DFT results

Ge2 N8 Si3 Sn1 (Pm), silicon-site aluminum (site 2 of 3), 1 in 9
functional: DFT (PBE)
substitution energy E_sub: 0.55 eV

Ca1 Hg2 Sn2 Sr3 (P-4m2)
functional: DFT (PBE)
density: 6.100 g cm⁻³
mean nearest-neighbour distance: 3.441 Å
lattice parameter along the a axis: 5.678 Å
c lattice constant: 7.950 Å
mean separation ⟨d⟩ between strontium and its 8 closest neighbors: 3.481 Å
mean separation ⟨d⟩ between calcium and its 8 closest neighbors: 3.421 Å

Cl1 H1 Pb1 (P6_3/mmc), neutral missing chlorine atom, 24-atom cell
functional: DFT (PBEsol)
mean radial shift ⟨Δr⟩ of the defect's first neighbours (negative if inward): -0.081 Å
maximum host-atom displacement: 0.231 Å

Ti2CO (R-3m), neutral C vacancy, 28-atom cell, from the pure elements
functional: DFT (PBEsol)
E_form: 2.45 eV

stannite-type copper zinc germanium selenide, copper-site manganese, 1 in 8
functional: DFT (PBEsol)
remark: doubtful: the moment doesn't fit the electron count, so bands are partly filled on this k-mesh
M_tot per cell: 4.432 Bohr magnetons
maximum local spin moment: 3.962 Bohr magnetons

Ge1 Si9 (Cm), neutral antisite germanium on the silicon sublattice (site 2 of 9), 30-atom cell, Ge-rich
functional: vdW-DF2
remark: doubtful: it includes the strain energy of another functional's geometry
E_form: 0.34 eV

diamond cubic silicon
functional: DFT (PBEsol)
lattice parameter along the a axis: 5.433 Å
measured: a = 5.43 Å (298 K)

boron nitride (Fmm2), ultrathin sheet, 4 layers
functional: HSE06@PBE
electron affinity: 1.52 eV
measured: BN (cubic, F-43m): electron affinity -0.3 eV

CeFeCoP2 (I-4m2), (100) surface, 3.7 Å film
functional: DFT (PBE)
remark: doubtful
mean nearest-neighbour distance: 2.247 Å
film thickness t from the outermost nuclear positions: 4.558 Å
closest atom–atom distance: 2.126 Å

Ga3 Zr1 (I4/mmm), zirconium-site niobium, 1 in 9
functional: DFT (PBEsol)
electronic density of states near the Fermi level (within about 0.4 eV): 0.281 states/eV per atom

Li2 Nb1 O6 Ta1 (Amm2)
functional: DFT (PBE)
mean atomic volume: 14.4 Å3/atom

Hg7 S1 Se1 Te5 (Cm)
functional: HSE03
remark: doubtful: it includes the strain energy of another functional's geometry
E_mix (ref. Hg7S2Te5 and Hg7Se2Te5, both Cm): 0.164 meV per atom

C1 S1 Si1 Zn1 (R3m), (11-20) surface, 8.2 Å film
functional: PBE+D3(BJ)
electron affinity: 3.95 eV

Ge1 Si3 W2 (Amm2)
functional: PET-MAD-S 1.6 (machine-learned potential)
Hill shear modulus: 163.6 GPa
modulus of elasticity (Hill average): 383.0 GPa

GaAl2N3 (P3m1), neutral Al vacancy (site 2 of 4), 48-atom cell, from the pure elements
functional: DFT (PBE)
E_form: 8.75 eV

IGZO (R3m), neutral missing oxygen atom (next to 3 In and 1 Zn), 28-atom cell
functional: DFT (PBE)
calculated largest energy gap near the Fermi level: 1.065 eV
calculated energy gap between occupied and unoccupied states: 1.065 eV
measured: undoped InGaZnO4 (phase not stated): band gap 3.4 eV

lanthanum yttrium oxide (P3m1), (11-20) surface, 7.6 Å film
functional: HSE06@PBE
calculated direct band gap: 4.574 eV

Pt2 S6 Sn1 (P-31m), ultrathin sheet, 1 layer
functional: r2SCAN+D3(BJ)
calculated direct band gap: 2.276 eV

chalcopyrite CuInS2 (I-42d), Zn substituting for Cu, 1 in 8
functional: PBEsol+D3
remark: doubtful: it includes the strain energy of another functional's geometry
substitution energy E_sub: 0.11 eV

α-quartz SiO2 (P3121), (0001) surface, 5.5 Å film
functional: DFT (PBE)
VBM depth below vacuum: 8.23 eV
measured: SiO2 (amorphous): ionisation energy 9.4 eV

Ga1 In3 S1 Se3 (P3m1), neutral antisite selenium on the sulfur sublattice, 32-atom cell, from the pure elements
functional: PET-OMat-S+D3(BJ) (machine-learned potential)
E_form: 0.22 eV

Ca2 Ge1 Sn1, (010) thin film, about 9 Å thick (on the ordered crystal's own axes)
functional: DFT (PBEsol)
electronic density of states near the Fermi level (within about 0.2 eV): 0.663 states/eV per atom

Ga1 S1 Sb1 Se2, ultrathin sheet
functional: HSE06@PBE
remark: doubtful
VBM depth below vacuum: 5.70 eV

La2Ti2O7 (Cmc21), Sc substituting for Ti (5-fold site), 1 in 8
functional: DFT (PBEsol)
lattice parameter along the a axis: 3.911 Å
cell length b: 25.85 Å
c lattice constant: 5.520 Å
average nearest-neighbor distance at the 5-coordinate dopant site: 2.041 Å
lattice volume change on a per-atom basis: 1.981 %

Ag1 Cl2 Li1 (R-3m), (11-20) surface, 7.4 Å film
functional: PET-MAD-S 1.6 (machine-learned potential)
surface energy: 0.35 J/m²

In1 Sb1 Se1 Te2 (R3m)
functional: PET-OMat-S+D3(BJ) (machine-learned potential)
incompressibility: 35 GPa

Cl2 Li5 N1 (R-3m), nitrogen-site oxygen, 1 in 4
functional: DFT (PBEsol)
remark: doubtful
M_tot per cell: 0.334 Bohr magnetons
maximum local spin moment: 0.005 Bohr magnetons

Mo1 Nb1 S2 Se2 (P-6m2), neutral antisite selenium on the sulfur sublattice, 24-atom cell
functional: vdW-DF-C09
electronic density of states near the Fermi level (within about 0.4 eV): 0.400 states/eV per atom

Hf3TiO8 (Immm)
functional: r2SCAN+rVV10
hole conductivity effective mass (directional harmonic mean): 1.955 m_e

In2 S1 Se1 (Pmn2_1), neutral antisite sulfur on the selenium sublattice, 32-atom cell
functional: DFT (PBEsol)
mean radial shift ⟨Δr⟩ of the defect's first neighbours (negative if inward): -0.072 Å
maximum host-atom displacement: 0.083 Å

Cl4 K3 Tl1 (Pm-3m)
functional: DFT (PBE)
orientationally averaged electronic relative permittivity εr,∞: 2.783
mean long-wavelength refractive index: 1.668
birefringence n∥ − n⊥ relative to the optic axis: 0.000

Al2 As3 Ga3 P2 (Imm2), (100) surface, 4.0 Å film
functional: DFT (PBE)
electron affinity: 3.64 eV